First-principles data

crystal & system & theory & remark & result \\
\hline
hydroxylated HfO$_{2}$($\bar{1}$11) of the monoclinic phase, with 2.3 terminal and 2.3 bridging OH groups per nm² & reaction O-H* + SiH2Me2 → O-SiHMe2* + H2 (first ligand exchange), 1.31 nm² cell & transition-state theory on r2SCAN+rVV10 & this method missed its lab check on barriers; a higher saddle may lie on the way; other bonds change too & log10 of the rate of crossing the barrier in s⁻¹ (from the gas at 1 Torr, per free site, 100 °C) 1.0; log10 of the rate of crossing the barrier in s⁻¹ (from the gas at 1 Torr, per free site, 200 °C) 0.9; log10 of the rate of crossing the barrier in s⁻¹ (from the gas at 1 Torr, per free site, 300 °C) 1.0; log10 of the rate of crossing the barrier in s⁻¹ (from the gas at 1 Torr, per free site, 400 °C) 1.0; log10 of the rate constant of crossing the barrier in s⁻¹ (from the adsorbed state, 100 °C) 3.6; log10 of the rate constant of crossing the barrier in s⁻¹ (from the adsorbed state, 200 °C) 5.5 \\
amorphous SiO2 with 4.1 OH per nm² & etch step (*O)2SiF2 + SF4(g) → (*O)SiF3 + *OSF3 (SF4 breaking the Si-O back bond; once the site has reacted with 1 HF), at the Si that starts bonded to F at 1.57, F at 1.58, O at 1.59 and O at 1.61 Å, whose 1.61 Å bond breaks, 1.45 nm² cell & transition-state theory on HSE06-D3(BJ)//r2SCAN+rVV10 & r2SCAN+rVV10 missed its lab check on barriers; a higher saddle may lie on the way; a lower path may exist; one patch of a glass that a learned potential made; one site of one small amorphous model; the surface is metastable, as it has a lower form & log10 of the rate of crossing the barrier in s⁻¹ (from the gas at 1 Torr, per free site, 25 °C) -4.8; log10 of the rate of crossing the barrier in s⁻¹ (from the gas at 1 Torr, per free site, 250 °C) -2.6; log10 of the rate of crossing the barrier in s⁻¹ (from the gas at 1 Torr, per free site, 600 °C) -1.2; log10 of the rate constant of crossing the barrier in s⁻¹ (from the adsorbed state, 25 °C) -2.7; log10 of the rate constant of crossing the barrier in s⁻¹ (from the adsorbed state, 250 °C) 3.2; log10 of the rate constant of crossing the barrier in s⁻¹ (from the adsorbed state, 600 °C) 6.4 \\
clean AlAs(001)-c(4×4)β & reaction PH3(g) → PH2* + H* (dissociative adsorption) at the two atoms of one dimer (bare As and bare As), the dimer is the middle one of its block, 1.28 nm² cell & transition-state theory on HSE06-D3(BJ)//r2SCAN+rVV10 & r2SCAN+rVV10 missed its lab check on barriers & log10 of the rate of crossing the barrier in s⁻¹ (from the gas at 1 Torr, per free site, 400 °C) -8.8; log10 of the rate of crossing the barrier in s⁻¹ (from the gas at 1 Torr, per free site, 550 °C) -6.6; log10 of the rate of crossing the barrier in s⁻¹ (from the gas at 1 Torr, per free site, 700 °C) -5.0; log10 of the rate constant of crossing the barrier in s⁻¹ (from the adsorbed state, 400 °C) -2.0; log10 of the rate constant of crossing the barrier in s⁻¹ (from the adsorbed state, 550 °C) 0.5; log10 of the rate constant of crossing the barrier in s⁻¹ (from the adsorbed state, 700 °C) 2.3 \\
Ge(001) surface with a 2×1 surface unit cell and H termination & reaction CH3(g) + H* → CH4(g) (abstraction by a radical) at a surface Ge atom, 2.56 nm² cell & transition-state theory on HSE06-D3(BJ)//r2SCAN+rVV10 & r2SCAN+rVV10 missed its lab check on barriers & log10 of the rate of crossing the barrier in s⁻¹ (from the gas at 1 Torr, per free site, 300 °C) 4.6; log10 of the rate of crossing the barrier in s⁻¹ (from the gas at 1 Torr, per free site, 400 °C) 4.6; log10 of the rate of crossing the barrier in s⁻¹ (from the gas at 1 Torr, per free site, 500 °C) 4.5 \\
monolayer MoS2, with one top S in 16 missing & reaction TiCl4 → TiCl3* + Cl* (dissociative adsorption), 1.40 nm² cell & transition-state theory on rev-vdW-DF2//r2SCAN+rVV10 & r2SCAN+rVV10 missed its lab check on barriers; a spin crossing wasn't calculated; its electronic state is in doubt; the saddle may be that of another motion & log10 of the rate of crossing the barrier in s⁻¹ (from the gas at 1 Torr, per free site, 100 °C) -6.4; log10 of the rate of crossing the barrier in s⁻¹ (from the gas at 1 Torr, per free site, 200 °C) -4.9; log10 of the rate of crossing the barrier in s⁻¹ (from the gas at 1 Torr, per free site, 300 °C) -3.9; log10 of the rate of crossing the barrier in s⁻¹ (from the gas at 1 Torr, per free site, 400 °C) -3.2; log10 of the rate constant of crossing the barrier in s⁻¹ (from the adsorbed state, 100 °C) -0.6; log10 of the rate constant of crossing the barrier in s⁻¹ (from the adsorbed state, 200 °C) 1.9 \\
bare A face of InP(111) reconstructed with 2×2 periodicity & reaction H2S(g) → SH* + H* (dissociative adsorption; SH goes to the In atom and H to the P atom) at two bonded surface atoms (bare In and bare P), 1.80 nm² cell & transition-state theory on RPBE//r2SCAN+rVV10 & r2SCAN+rVV10 missed its lab check on barriers & log10 of the rate of crossing the barrier in s⁻¹ (from the gas at 1 Torr, per free site, 400 °C) -0.6; log10 of the rate of crossing the barrier in s⁻¹ (from the gas at 1 Torr, per free site, 550 °C) 0.1; log10 of the rate of crossing the barrier in s⁻¹ (from the gas at 1 Torr, per free site, 700 °C) 0.5 \\
MgCl$_{2}$(10$\bar{1}$4) slab & ligand transfer Cl* + CF3COOH → CF3COO* + HCl, which hands CF3COO to a top Mg atom (originally bonded to 5 Cl), 1.56 nm² cell & transition-state theory on HSE06-D3(BJ)//r2SCAN+rVV10 & r2SCAN+rVV10 missed its lab check on barriers; a lower path may exist; the products lie above the transition state & log10 of the rate of crossing the barrier in s⁻¹ (from the gas at 1 Torr, per free site, 150 °C) 3.2; log10 of the rate of crossing the barrier in s⁻¹ (from the gas at 1 Torr, per free site, 250 °C) 2.6; log10 of the rate of crossing the barrier in s⁻¹ (from the gas at 1 Torr, per free site, 350 °C) 2.1; log10 of the rate constant of crossing the barrier in s⁻¹ (from the adsorbed state, 150 °C) 5.0; log10 of the rate constant of crossing the barrier in s⁻¹ (from the adsorbed state, 250 °C) 6.4; log10 of the rate constant of crossing the barrier in s⁻¹ (from the adsorbed state, 350 °C) 7.3 \\
CuCl(110) slab & ligand transfer Cl* + HI → I* + HCl, which hands I to a top Cu atom (originally bonded to 3 Cl), 1.60 nm² cell & transition-state theory on HSE06-D3(BJ)//r2SCAN+rVV10 & r2SCAN+rVV10 missed its lab check on barriers; a lower path may exist; the whole slab distorted, so it may not be the real surface & log10 of the rate of crossing the barrier in s⁻¹ (from the gas at 1 Torr, per free site, 150 °C) 3.7; log10 of the rate of crossing the barrier in s⁻¹ (from the gas at 1 Torr, per free site, 250 °C) 3.3; log10 of the rate of crossing the barrier in s⁻¹ (from the gas at 1 Torr, per free site, 350 °C) 3.1; log10 of the rate constant of crossing the barrier in s⁻¹ (from the adsorbed state, 150 °C) 7.8; log10 of the rate constant of crossing the barrier in s⁻¹ (from the adsorbed state, 250 °C) 8.5; log10 of the rate constant of crossing the barrier in s⁻¹ (from the adsorbed state, 350 °C) 9.0 \\